compound, symmetry, system, functional, remark, result
sapphire (alumina), -, "complex of a Mg substitutional on Al and an Al-site vacancy (MgAl–VAl), minimum-energy configuration at every charge state", HSE06 hybrid DFT, the pair may not be bound; not checked against measurements, "(-3/-2) thermodynamic transition level above the valence band edge 1.85 eV; dε(-2/-3)/dP, referenced to the VBM 8 meV/GPa; d(EC − ET)/dp, -2/-3 level 43 meV/GPa"
"CoSi₂ thermal ALD with alternating Co₂(CO)₈ and SiH₃Cl pulses, Co₂(CO)₈ first, on CoSi₂(110) with mixed Co–Si termination", -, "doses: 10 Pa for 2 s then 100 Pa for 10 s, with 5 s purges", a mean-field microkinetic model on RPBE//rev-vdW-DF2 (worse than guessing on published processes), "this model missed its lab check; growth from the precursor alone may be false; the model has no sink for the precursor's carbon, so any that stays limits growth; some by-products' volatility is assumed; saturation is unsure, as dense layers rebuild the surface; no growth of CoSi2, with solid C favoured; that may be false, as this functional puts deposition too far uphill", net per-cycle Co growth at 100 °C 0.0095 atoms/nm²; net per-cycle Si growth at 100 °C 0.00 atoms/nm²
cubic ordered Mg₀.₁₂₅Zn₀.₈₇₅Se, F4̄3m, "W substitutional on Zn (WZn), ordered alloy, Wyckoff position 4b, coordinated by 4 Se at an average distance of 2.47 Å", r2SCAN meta-GGA, this charge state isn't settled, tungsten Bader net charge at a total defect charge of +1 1.20 e
reaction Ir(CH2CHCHCH2)(Cp)* → Ir(CH2CHCCH2)(Cp)* + H* on Ir(111) precovered with 1.9 (Cp) per nm², -, surface cell area 1.61 nm², harmonic transition-state theory on rev-vdW-DF2, "this method missed its lab check on clean surfaces' barriers; the layer has a lower arrangement that the search missed; may be too fast, as any rise to the separated fragments isn't counted", log10 of the forward rate constant in s⁻¹ at 200 °C 10.8; log10 of the forward rate constant in s⁻¹ at 300 °C 11.1; log10 of the forward rate constant in s⁻¹ at 400 °C 11.4
metathesis reaction SiHCl₂CH₂CH₃ + Zn(C₂H₅)₂ → SiHCl(CH₂CH₃)₂ + Zn(C₂H₅)Cl in the gas phase, -, -, ωB97X-D3(BJ), -, "ΔSr(T = 298 K, P = 1 bar) -4.1 J/(mol K); ΣZPE(products) − ΣZPE(reactants) 2.9 kJ mol⁻¹"
cubic diamond (carbon), -, "substitutional Au impurity (AuC), total spin moment of 2 μB in the +1 charge state and 3 μB in the 0 charge state", DD-r2SCAN, the spin is unsure, (0/+1) thermodynamic transition level above the valence band edge 1.78 eV; (0/+1) thermodynamic transition level below the conduction band edge 3.80 eV
Al(CH3)2(Cp)(ads) → Al(CH₃)₂(ads) + Cp(ads) on RuAl(110) with Al/Ru termination, -, -, rev-vdW-DF2, "this method missed its lab check; an adsorbate's ring lies on the surface, and has nearly left its metal; further bonds break past the saddle", barrier height from the adsorbed reactant to the transition state 0.43 eV
monoclinic hafnium oxide, P2₁/c, "Ag substitutional on Hf (AgHf), charge -2, spin 1/2, about C1 symmetry, nucleus: O with 3 Hf at 2.08 to 2.20 Å and 1 Ag at 2.13 Å, 2.13 Å from the atom with the most spin", DD-PBE0 on HSE06 geometries, -, a_iso(¹⁷O) -37.5 MHz; electron–nuclear dipolar coupling constant T for ¹⁷O (A∥ = A_iso + 2T) -12.9 MHz; eQV_zz/h at the ¹⁷O nucleus -1.34 MHz; site spin magnetisation (Voronoi-cell integration) 0.073 electrons
"(001) surface of monoclinic ZrO₂, hydroxylated with 7.5 bridging OH per nm²", -, "reaction O-Zr(C5H5)(NMe2)2* + H2O → O-Zr(C5H5)(NMe2)(OH)* + HNMe2 (co-reactant's ligand exchange; following O-H* + ZrCp(NMe2)3 → O-Zr(C5H5)(NMe2)2* + HNMe2; the grafted Zr is bonded to two O and one OH of the surface), 1.07 nm² supercell", transition-state theory on r2SCAN+rVV10, this method missed its lab check on barriers; a higher saddle may lie on the way; the barrier may be largely the molecule's release from another site, log10 of the reaction rate per free site (s⁻¹) from the gas phase at 1 Torr and 200 °C 2.4; log10 of the reaction rate per free site (s⁻¹) from the gas phase at 1 Torr and 300 °C 2.3; log10 of the reaction rate per free site (s⁻¹) from the gas phase at 1 Torr and 400 °C 2.3; common logarithm of the rate coefficient in s⁻¹ for reaction from the adsorbed state at T = 100 °C 1.7; common logarithm of the rate coefficient in s⁻¹ for reaction from the adsorbed state at T = 200 °C 4.0; common logarithm of the rate coefficient in s⁻¹ for reaction from the adsorbed state at T = 300 °C 5.5
4H-SiC, P63mc, "B on Si's site next to Ge on Si's site, 4H polytype, charge 0, spin 1/2, on the hexagonal site of Si and the hexagonal site of Si, about C1 symmetry, nucleus: C with 3 Si at 1.86 Å, with the most spin", r2SCAN on HSE06 geometries, -, site spin magnetisation (Voronoi-cell integration) 0.564 electrons
Si adatom on Ni/Si-terminated δ-Ni2Si(001), -, "lowest-energy termination, no surface reconstruction", r2SCAN meta-GGA, not checked against measurements; its lowest form is Ni vacancy plus Si adatom plus Ni adatom; this ideal face wouldn't be stable in equilibrium, Vineyard attempt frequency across [010] 9.0 THz; imaginary frequency of the transition state across [010] (absolute value) 2.8 THz
reaction AlH2(Me-amd)* → AlH2* + Me-amd* on Al-terminated NiAl(100), -, "Me-amd: N,N'-dimethylacetamidinate", harmonic transition-state theory on rev-vdW-DF2, "this method missed its lab check on barriers; the barrier may be far too high, as the path may not begin at the reactant's lowest pose", log10 of the forward rate constant in s⁻¹ at 200 °C 5.1; log10 of the forward rate constant in s⁻¹ at 300 °C 6.8; log10 of the forward rate constant in s⁻¹ at 400 °C 7.9; base-10 logarithm of the per-site reverse rate constant in s⁻¹ at 300 °C and unit coverages 7.1; log10 of the reactive uptake coefficient per gas-surface collision at T = 300 °C 0.0
hexagonal ruthenium, P6₃/mmc, "cleavage fracture on a (0001) plane decorated with Cr_Ru substitutional defects, 3.95 Cr atoms/nm² (1 per 4 primitive surface cells), charge-neutral supercell, cleaved between atomic layers 2.13 Å apart", r2SCAN meta-GGA, r2SCAN probably overstates the clean faces' magnetism, maximum atomic moment m_max at a rigid cleavage opening of 2.2 Å 2.84 μ_B; maximum local magnetic moment at large rigid separation 2.86 μ_B
"Si(111), with one OH on each top Si atom", -, "reaction O-H* + AlMe3 → O-AlMe2* + CH4 (first ligand exchange), 1.15 nm² supercell", HSE06-D3(BJ)//r2SCAN+rVV10 with a ωB97M-V cluster correction, not checked against measurements; includes a rearrangement after desorption, E_des of the gas-phase product -0.21 eV
cubic hafnium nitride, Fm3̄m, "In diffusion via vacancies, on the Hf sublattice, in a pair with one Hf vacancy", RPBE on r2SCAN geometries, not checked against measurements; activation energies built on it missed their lab check, "activation energy for migration in three dimensions 4.23 eV; highest saddle-point energy for solute jumps, relative to the most stable solute–vacancy pair 1.48 eV"
gaseous NsBu2, -, name: di-sec-butylaminyl radical, binary-encounter-Bethe (BEB) theory on G0W0 levels//ωB97X-D3(BJ), not checked against measurements, Maxwell-averaged electron ionisation rate coefficient ⟨σv⟩ at Te = 2 eV 4.6e-16 m³/s; Maxwell-averaged electron ionisation rate coefficient ⟨σv⟩ at Te = 3 eV 4.2e-15 m³/s; Maxwell-averaged electron ionisation rate coefficient ⟨σv⟩ at Te = 5 eV 3e-14 m³/s; Maxwell-averaged electron ionisation rate coefficient ⟨σv⟩ at Te = 10 eV 1.7e-13 m³/s
dissociation of adsorbed CH₃CH₂OH into adsorbed CH₂CH₂OH and H on Mo(110) with 2.3 preadsorbed Cp ligands per nm², -, surface cell area 1.75 nm², optB88-vdW//rev-vdW-DF2, the same calculation in rev-vdW-DF2 missed its lab check on clean surfaces' barriers; any barrier to entering the layer is left out, ETS − E(gas-phase reactant) 0.02 eV
Rh(CH₂CHCH₂)(CO)₂* → Rh(CH₂CHCH)(CO)₂* + H* on Rh(211) precovered with 7.5 CO/nm², -, surface cell area 1.07 nm², optB88-vdW//rev-vdW-DF2, "the same calculation in rev-vdW-DF2 missed its lab check on clean surfaces' barriers; the layer rearranges into a higher form than its reference, and a lower one may exist; the barrier may be too high, as the path starts above the reactants' lowest state", barrier height from the adsorbed reactant to the transition state 0.97 eV
parallel bilayer of GaSe-type AlS on GaS in AbbA AbbA stacking, -, "atomic planes listed from the bottom, A/B/C for anions, layers strained to share one in-plane unit cell", r2SCAN+rVV10, not checked against measurements, E_rel (reference: AbbA BccB stacking) 59.21 meV per unit cell; vertical distance between the nearest atomic planes of adjacent layers 3.828 Å; electrostatic potential difference (vacuum above minus vacuum below) 9.2 mV
gas-phase dissociative electron attachment e⁻ + Hf(vinyl)(NMe2)3 → Hf(vinyl)(NMe2)2 + NMe2⁻, -, -, ωB97M-V//ωB97X-D3(BJ), not checked against measurements, thermodynamic energy threshold E_thr at 0 K 3.74 eV
bare Ta(110) slab, -, "surface Ta atom (bonded to 10 Ta, and to O of the adsorbate; 0.1 Å above the adsorbate-free surface's top heavy atom; one of 7 alike) beside reacted RuO4 (split into ORu (on Ta) and 3 × O (on Ta)), θ = 0.81 nm⁻²", PBEsol ΔSCF on r2SCAN+rVV10 geometries, "its lab check passed, but had no case like this; other products may be lower", "binding energy of the Ta 4f7/2 photoemission line (zero at the Fermi level, calibrated using one measured line) 22.25 eV; EB(Ta 4f7/2) − EB(substrate Ta 4f7/2) 0.69 eV"
"RuCp2 adsorbed on fluorinated bixbyite In2O3(111), with 10.1 F per nm²", -, "undissociated, 0.56 molecules/nm²", r2SCAN+rVV10, "not checked against measurements; the gap nearly closes, so it's sensitive to the cell and method; one of several forms of this termination", "E_slab+ads − E_slab − E_ads,free -0.94 eV"
HfZrO4, Pc, "N on O's site, on the O site with 2 Hf + 1 Zr neighbours at a mean 2.11 Å, net spin 1 μB at charge +2 and 0 μB at charge +1, in a metastable form at charge +2", HISS, such values missed their lab check, photoluminescence linewidth at 0 K for recombination of a conduction-band electron with the defect in charge state +2 0.59 eV
low-cristobalite SiO₂(101) (single-silanol coverage: 4.9 nm⁻²), -, "band of the O-H stretch of OH bonded to Si (one mode per cell) at the reacting site after the step O-HfCl3* + MeNH2 → O-HfCl2(NHMe)* + HCl (earlier: HfCl4 binds at O-H and loses Cl as HCl), cell area 1.6 nm²", r2SCAN+rVV10, the product may have lower forms, ⟨d⟩ of the stretching bonds 0.961 Å; Cartesian IFC between the bonded atoms in the bond direction 50.1 eV/Å²
gas-phase ion-pair formation e⁻ + MoO2(NH2)(iPr-amd) → MoO2(NH2)⁻ + iPr-amd⁺ (rearranged) + e⁻, -, "iPr-amd: N,N'-diisopropylacetamidinato", ωB97M-V//ωB97X-D3(BJ), not checked against measurements; far from the other functionals, thermodynamic energy threshold E_thr at 0 K 7.53 eV
hafnon (hafnium silicate), -, "complex of a F substitutional on O and a Ti substitutional on Hf (FO–TiHf), charge 0, spin 1/2, about Cs symmetry, nucleus: Hf with 8 O at 2.11 to 2.27 Å, 3.57 Å from the atom with the most spin", DD-PBE0 on HSE06 geometries, -, site spin magnetisation (Voronoi-cell integration) 0.003 electrons
amorphous Ga-Zn-O with Ga:Zn = 5:1, -, "Ga atom (bonded to 4 O at 1.80 to 1.92 Å), defect-free, melt-quenched sample 6", r2SCAN with semicore states, such values missed their lab check; a learned potential made the glass, gallium-71 quadrupolar coupling C_Q -30.4 MHz
the aqueous oxidation of the Si-Si bond of Si(OH)3-Si(SiH3)2GeH3 (a cluster model of SiGe) by H2O2, -, "3 further explicit waters, etchant at 1 mol/L, multistep oxidation", PBE0-D3(BJ)/SMD//B3LYP-D4, this method missed its lab check, maximum Gibbs energy rise from the reactants or any minimum to a later transition state at 25 °C 86.4 kJ mol⁻¹; log10 of the pseudo-first-order Eyring rate constant per bond in s⁻¹ at 25 °C and 1 mol/L etchant -2.4
Pca2_1 ZrO₂ (100) slab in vacuum (6 cation layers), -, "polar axis c, 1×2 cell, bare, doped with 1 Ta for Zr and 1 N for O per 51 Å² cell, dopants in the middle layers", r2SCAN+rVV10, not checked against measurements; the doped film is only metastable; the k-mesh can miss a band edge, mean ionization potential (IP) of the top and bottom surfaces 7.55 eV; mean of the top- and bottom-surface EAs 3.64 eV; computed bandgap (counting any surface states) 3.91 eV
gas-phase reaction MoH₃Cl + H₂ → MoH₄ + HCl, -, -, transition-state theory with Eckart tunneling on PBE0-D3(BJ)//ωB97X-D3(BJ), the same calculation in ωB97M-V missed its lab check on rates, log10 of the high-pressure-limit rate constant (cm³ molecule⁻¹ s⁻¹) at 100 °C -29.4; log10 of the high-pressure-limit rate constant (cm³ molecule⁻¹ s⁻¹) at 200 °C -25.2; log10 of the high-pressure-limit rate constant (cm³ molecule⁻¹ s⁻¹) at 300 °C -22.5; log10 of the high-pressure-limit rate constant (cm³ molecule⁻¹ s⁻¹) at 400 °C -20.6
"hydroxylated anatase TiO2(001), with 4.7 terminal OH per nm²", -, "reaction O-H* + O-Ti(NEtMe)3* → (O)2Ti(NEtMe)2* + HNEtMe (later ligand exchange; following O-H* + Ti(NEtMe)4 → O-Ti(NEtMe)3* + HNEtMe; the grafted Ti is bonded to one O of the surface), 1.28 nm² cell", r2SCAN+rVV10, not checked against measurements; may be largely strain; the starting surface has a lower form, "E_rxn to fully separated products -0.01 eV; ΔEr to the adsorbed product state, prior to desorption -0.28 eV; desorption energy of the gas-phase product 0.27 eV"
amorphous indium gallium zinc oxide with an atomic ratio of In:Ga:Zn = 1:1:2, -, "O atom (neighbours Ga at 1.85 Å (which has 4 O), Zn at 1.92 Å (5 O), In at 2.04 Å (5 O); 3.28 Å from the defect) at an O vacancy (charge 0; the missing O was bonded to 1 In, 1 Ga and 2 Zn; nearest metals Ga at 1.6 Å, In at 1.6 Å, Zn at 2.7 Å, Zn at 2.9 Å and Ga at 3.1 Å)", HSE06 ΔSCF on r2SCAN geometries, not checked against measurements; a learned potential made the glass, O 1s binding energy relative to the average for oxygen in the defect-free film -0.11 eV